When manganese diffusion along the Σ5 (210)[001] symmetric tilt grain boundary in fcc rhodium is calculated with DFT (PBEsol) (remark: the same calculation in r2SCAN missed its lab check), the migration barrier of the pair of substitutional Mn and a vacancy on Rh sites (along [001]) is 1.22 eV, the migration barrier of the pair of substitutional Mn and a vacancy on Rh sites (along [1-20]) is 1.54 eV, the migration barrier of the Mn interstitial or interstitialcy (along [001]) is 1.28 eV and the migration barrier of the Mn interstitial or interstitialcy (along [1-20]) is 1.65 eV.